Calculated properties

When unstrained Sn (α (gray tin, diamond cubic), Fd-3m) is measured, the density is 5.77 g/cm³. DFT-PBEsol predicts that alpha-elemental tin (Fd-3m, No. 227) (-0.5% isotropic strain within the (001) plane) has a density of 5.710 g/cm³, a mean distance to the nearest neighbour of 2.820 Å, a shortest distance from Sn to its first shell of neighbours of 2.820 Å, a longest distance from Sn to its first shell of neighbours of 2.820 Å and a strain normal to the (001) plane of 0.523 %.
DFT-PBE gives ordered CoGe0.5Si0.5 (P21, No. 4) a density of 7.787 g/cm³, a mean distance to the nearest neighbour of 2.339 Å, a lattice constant a of 4.528 Å, a lattice constant b of 4.530 Å, a lattice constant c of 4.544 Å and a β of the conventional cell of 90.63 °.
DFT-PBE gives TiNbVN3 (C2/m, No. 12) a density of 6.636 g/cm³, a mean distance to the nearest neighbour of 2.084 Å, a lattice constant a of 5.254 Å, a lattice constant b of 9.056 Å, a lattice constant c of 5.210 Å and a β of the conventional cell of 109.3 °.
DFT-PBE predicts that GeGa2Te4 (I-4m2, No. 119) has a density of 6.128 g/cm³, a mean distance to the nearest neighbour of 2.814 Å, a lattice constant a of 5.856 Å, a lattice constant c of 11.42 Å and a mean distance from the Ga site to its 6 nearest neighbours of 2.886 Å.
rev-vdW-DF2 predicts that 1T-TiSSe has a density of 4.358 g/cm³, a mean distance to the nearest neighbour of 2.460 Å, a lattice constant a of 3.450 Å, a lattice constant c of 5.874 Å and a mean distance from the Ti site to its 6 nearest neighbours of 2.487 Å.
In experiments on TiTe2 (hexagonal, P-3m1), the density is 6.34 g/cm³. DFT-PBEsol predicts that TiTe2 (titanium(IV) telluride) (Fd-3m, No. 227) has a density of 6.399 g/cm³, a mean distance to the nearest neighbour of 2.749 Å, a lattice constant a of 10.80 Å and a mean distance from the Ti site to its 6 nearest neighbours of 2.749 Å.
Experimentally, MnS (Fm-3m) has a = 5.221 Å (rock salt, 299 K). Experimentally, MnS (cubic) has a density of 3.99 g/cm³ (298 K). DFT-PBEsol predicts that MnS (manganous sulfide) (Fm-3m, No. 225) (remark: not the ground state) has a density of 4.763 g/cm³, a mean distance to the nearest neighbour of 2.475 Å, a lattice constant a of 4.950 Å and a mean distance from the Mn site to its 6 nearest neighbours of 2.475 Å.
DFT (LDA) gives ordered AlP0.5As0.5 (R3m, No. 160) a density of 3.138 g/cm³, a mean distance to the nearest neighbour of 2.379 Å, a lattice constant a of 3.911 Å, a lattice constant c of 38.31 Å and a mean distance from the Al site to its 4 nearest neighbours of 2.395 Å.
rVV10 predicts that Pb4C3Ge (P3m1) has a density of 8.518 g/cm³, a mean distance to the nearest neighbour of 2.403 Å, a lattice constant a of 3.939 Å, a lattice constant c of 13.60 Å and a mean distance from the Pb site to its first shell of neighbours of 2.378 Å.
DFT-r2SCAN gives W3Cr5 (Cmm2) a density of 12.73 g/cm³, a mean distance to the nearest neighbour of 2.469 Å, a lattice constant a of 3.004 Å, a lattice constant b of 4.291 Å, a lattice constant c of 16.42 Å and a mean distance from the Cr site to its 8 nearest neighbours of 2.547 Å.
DFT-r2SCAN gives BiIn3Se2Te4 (Imm2) a density of 6.875 g/cm³, a mean distance to the nearest neighbour of 3.017 Å, a lattice constant a of 4.394 Å, a lattice constant b of 6.178 Å, a lattice constant c of 21.74 Å and a mean distance from the In site to its 6 nearest neighbours of 3.084 Å.
DFT-PBE predicts that Ni9In3C (P4/mmm) has a density of 8.992 g/cm³, a mean distance to the nearest neighbour of 2.342 Å, a lattice constant a of 3.832 Å, a lattice constant c of 11.13 Å and a mean distance from the In site to its 12 nearest neighbours of 2.682 Å.
DFT-PBEsol predicts that WS3 (P-421m) has a density of 4.659 g/cm³, a mean distance to the nearest neighbour of 2.235 Å, a lattice constant a of 9.207 Å, a lattice constant c of 4.710 Å and a mean distance from the S site to its first shell of neighbours of 2.299 Å.
DFT-PBE predicts that AlGa2N3 (P-3m1, No. 164) has a density of 6.197 g/cm³, a mean distance to the nearest neighbour of 2.091 Å, a lattice constant a of 2.974 Å, a lattice constant c of 7.292 Å and a mean distance from the Ga site to its 6 nearest neighbours of 2.124 Å.
rev-vdW-DF2 gives Cu2CdPbO4 (P4mm) a density of 7.238 g/cm³, a mean distance to the nearest neighbour of 2.053 Å, a lattice constant a of 3.902 Å, a lattice constant c of 7.693 Å and a mean distance from the Cu site to its 4 nearest neighbours of 1.983 Å.
DFT-r2SCAN gives ordered Ge0.125Si0.875C (R3m, No. 160) a density of 3.602 g/cm³, a mean distance to the nearest neighbour of 1.890 Å, a lattice constant a of 3.097 Å, a lattice constant c of 60.82 Å and a mean distance from the Ge site to its 4 nearest neighbours of 1.939 Å.
DFT-PBE predicts that Ba2ZrRuO6 (P4/mmm) has a density of 6.597 g/cm³, a mean distance to the nearest neighbour of 2.212 Å, a lattice constant a of 4.143 Å, a lattice constant c of 8.257 Å and a mean distance from the Zr site to its 6 nearest neighbours of 2.088 Å.
DFT-PBEsol predicts that TaSiC2 (R3m, No. 160) has a density of 7.950 g/cm³, a mean distance to the nearest neighbour of 1.956 Å, a lattice constant a of 3.190 Å, a lattice constant c of 16.57 Å and a mean distance from the Ta site to its 4 nearest neighbours of 2.072 Å.
In the lab, LiFeAs (P4/nmm) shows a = 3.791, c = 6.364 Å (X-ray powder diffraction). DFT-PBE gives LiFeAs (lithium iron arsenide) (P4/nmm, No. 129) a density of 5.230 g/cm³, a mean distance to the nearest neighbour of 2.498 Å, a lattice constant a of 3.699 Å, a lattice constant c of 6.391 Å and a mean distance from the Fe site to its 12 nearest neighbours of 2.621 Å.
DFT-PBEsol predicts that PVO4 (I41/a, No. 88) (remark: doubtful) has a density of 4.667 g/cm³, a mean distance to the nearest neighbour of 1.662 Å, a lattice constant a of 4.559 Å, a lattice constant c of 9.989 Å and a mean distance from the P site to its 8 nearest neighbours of 2.094 Å.
Measurements on unstrained SnSe (Pnma) find a density of 6.13 g/cm³. rev-vdW-DF2 predicts that NaCl-type stannous selenide (-0.75% isotropic strain within the (001) plane) has a density of 6.085 g/cm³, a mean distance to the nearest neighbour of 2.990 Å, a shortest distance from Sn to its first shell of neighbours of 2.990 Å, a longest distance from Sn to its first shell of neighbours of 3.016 Å and a strain normal to the (001) plane of 0.111 %.
DFT-PBE predicts that HfZrSe4 (Pc) has a density of 6.947 g/cm³, a mean distance to the nearest neighbour of 2.656 Å, a lattice constant a of 6.421 Å, a lattice constant b of 6.723 Å, a lattice constant c of 6.485 Å and a β of the conventional cell of 90.51 °.
rev-vdW-DF2 predicts that Al3B3N4Sb2 (P3m1, No. 156) has a density of 3.728 g/cm³, a mean distance to the nearest neighbour of 1.935 Å, a lattice constant a of 2.929 Å, a lattice constant c of 24.76 Å and a mean distance from the Sb site to its 3 nearest neighbours of 2.707 Å.
DFT-PBE predicts that Ru3Pt2 (P-3m1, No. 164) has a density of 13.93 g/cm³, a mean distance to the nearest neighbour of 2.543 Å, a lattice constant a of 4.233 Å, a lattice constant c of 5.325 Å and a mean distance from the Pt site to its 11 nearest neighbours of 2.712 Å.
DFT-PBE predicts that Hg2ZnS3 (C2, No. 5) has a density of 6.147 g/cm³, a mean distance to the nearest neighbour of 2.376 Å, a lattice constant a of 6.219 Å, a lattice constant b of 5.127 Å, a lattice constant c of 9.597 Å and a β of the conventional cell of 96.51 °.
DFT (LDA) gives Ba2ZrSnO6 (Fm-3m) a density of 6.855 g/cm³, a mean distance to the nearest neighbour of 2.231 Å, a lattice constant a of 8.255 Å and a mean distance from the Zr site to its 6 nearest neighbours of 2.071 Å.
PBE+D3(BJ) predicts that TiSTe (P-6m2) has a density of 5.363 g/cm³, a mean distance to the nearest neighbour of 2.606 Å, a lattice constant a of 3.412 Å, a lattice constant c of 12.75 Å and a mean distance from the Ti site to its 6 nearest neighbours of 2.606 Å.
DFT-PBEsol predicts that ordered Mg0.5Hg0.5O (Pmn21, No. 31) has a density of 7.482 g/cm³, a mean distance to the nearest neighbour of 2.032 Å, a lattice constant a of 3.388 Å, a lattice constant b of 6.277 Å, a lattice constant c of 5.362 Å and a mean distance from the Hg site to its 4 nearest neighbours of 2.270 Å.
DFT-PBEsol predicts that IrCo2Ni (P-6m2, No. 187) has a density of 13.11 g/cm³, a mean distance to the nearest neighbour of 2.474 Å, a lattice constant a of 2.589 Å, a lattice constant c of 8.048 Å and a mean distance from the Ir site to its 12 nearest neighbours of 2.581 Å.
DFT-PBE gives Mo6IrAu (Pm-3, No. 200) (+2% isotropic strain within the (110) plane) a density of 12.43 g/cm³, a mean distance to the nearest neighbour of 2.544 Å, a longest distance from Au to its first shell of neighbours of 2.863 Å and a strain normal to the (110) plane of -2.204 %.
DFT-PBE gives Na6SiO (P-6m2, No. 187) a density of 1.659 g/cm³, a mean distance to the nearest neighbour of 2.704 Å, a lattice constant a of 5.006 Å, a lattice constant c of 8.395 Å and a mean distance from the Si site to its 5 nearest neighbours of 2.847 Å.
DFT-PBEsol gives ordered HgS0.5Se0.5 (R-3m, No. 166) a density of 9.827 g/cm³, a mean distance to the nearest neighbour of 2.769 Å, a lattice constant a of 3.937 Å, a lattice constant c of 19.34 Å and a mean distance from the Hg site to its 6 nearest neighbours of 2.787 Å.